When the gas-phase reaction BiH2(OH) → BiH2 + OH is calculated with ωB97M-V//PBE0-D3(BJ) (remark: not checked against measurements), the bond dissociation enthalpy at 298 K is 276.8 kJ mol⁻¹, the Gibbs free energy of reaction at 298 K and 1 bar is 235 kJ mol⁻¹, the Gibbs free energy of reaction at 500 K and 1 bar is 206 kJ mol⁻¹ and the Gibbs free energy of reaction at 700 K and 1 bar is 178 kJ mol⁻¹. We ran CCSD(T)//PBE0-D3(BJ) on the gas-phase reaction AlCl3(OH2) → AlCl3 + H2O and found that its bond dissociation enthalpy at 298 K is 108.4 kJ mol⁻¹. When the gas-phase reaction Pt(CO)3(NH3) → Pt(CO)2(NH3) + CO is calculated with PBE0-D3(BJ) (remark: not checked against measurements), the bond dissociation enthalpy at 298 K is 74.8 kJ mol⁻¹ and the reaction entropy change at 298 K, 1 bar is 155 J/(mol K). We ran ωB97M-V//PBE0-D3(BJ) on the gas-phase reaction Ir(hfac)3 → Ir(hfac)2 + hfac (hfac: hexafluoroacetylacetonato) (remark: not checked against measurements) and found that its bond dissociation enthalpy at 298 K is 336.3 kJ mol⁻¹, its Gibbs free energy of reaction at 298 K and 1 bar is 263 kJ mol⁻¹, its Gibbs free energy of reaction at 500 K and 1 bar is 212 kJ mol⁻¹ and its Gibbs free energy of reaction at 700 K and 1 bar is 161 kJ mol⁻¹. We ran ωB97M-V//PBE0-D3(BJ) on the gas-phase reaction GeCl4(NH2Me) → GeCl4 + MeNH2 (remark: not checked against measurements) and found that its bond dissociation enthalpy at 298 K is 31.4 kJ mol⁻¹, its Gibbs free energy of reaction at 298 K and 1 bar is -14 kJ mol⁻¹, its Gibbs free energy of reaction at 500 K and 1 bar is -46 kJ mol⁻¹ and its Gibbs free energy of reaction at 700 K and 1 bar is -77 kJ mol⁻¹. We ran r²SCAN-D4//PBE0-D3(BJ) on the gas-phase reaction Ni(C2H4)(CO)3 → Ni(C2H4)(CO)2 + CO (remark: this method missed its lab check) and found that its bond dissociation enthalpy at 298 K is 93.1 kJ mol⁻¹. When the gas-phase reaction W(NH2)5 → W(NH2)4 + NH2 is calculated with CCSD(T)//PBE0-D3(BJ) (remark: not checked against measurements; a ground state's spin is unsure), the bond dissociation enthalpy at 298 K is 336.5 kJ mol⁻¹. We ran ωB97M(2)//PBE0-D3(BJ) on the gas-phase reaction Ge(CH2Ph)Cl3 → GeCl3 + CH2Ph and found that its bond dissociation enthalpy at 298 K is 289.5 kJ mol⁻¹. When the gas-phase reaction MoF2 → MoF + F is calculated with CCSD(T)//PBE0-D3(BJ), the bond dissociation enthalpy at 298 K is 506.9 kJ mol⁻¹. When the gas-phase reaction Be(OH)2 → Be(OH) + OH is calculated with CCSD(T)//PBE0-D3(BJ) (remark: not checked against measurements), the bond dissociation enthalpy at 298 K is 578.3 kJ mol⁻¹. We ran ωB97M(2)//PBE0-D3(BJ) on the gas-phase reaction GeH3(SH) → GeH3 + SH (remark: not checked against measurements) and found that its bond dissociation enthalpy at 298 K is 327.5 kJ mol⁻¹. We ran ωB97M(2)//PBE0-D3(BJ) on the gas-phase reaction Ru(PhEt)(tBu-dad) → Ru(PhEt) + tBu-dad (PhEt: ethylbenzene, tBu-dad: 1,4-di-tert-butyl-1,4-diazabutadiene) (remark: not checked against measurements; the functionals disagree widely) and found that its bond dissociation enthalpy at 298 K is 389.7 kJ mol⁻¹. When the gas-phase reaction TaF4(NH2) → TaF3(NH2) + F is calculated with r²SCAN-D4//PBE0-D3(BJ), the bond dissociation enthalpy at 298 K is 609.3 kJ mol⁻¹. We ran CCSD(T)//PBE0-D3(BJ) on the gas-phase reaction Zn(OH) → Zn + OH (remark: not checked against measurements) and found that its bond dissociation enthalpy at 298 K is 178.5 kJ mol⁻¹. We ran PBE0-D3(BJ) on the gas-phase reaction AlMe3(NMe3) → AlMe3 + NMe3 (remark: this method missed its lab check) and found that its bond dissociation enthalpy at 298 K is 112.6 kJ mol⁻¹ and its reaction entropy change at 298 K, 1 bar is 179 J/(mol K). When the gas-phase reaction InCl2(acac) → InCl(acac) + Cl (acac: acetylacetonato) is calculated with PBE0-D3(BJ) (remark: not checked against measurements), the bond dissociation enthalpy at 298 K is 383.2 kJ mol⁻¹ and the reaction entropy change at 298 K, 1 bar is 143 J/(mol K).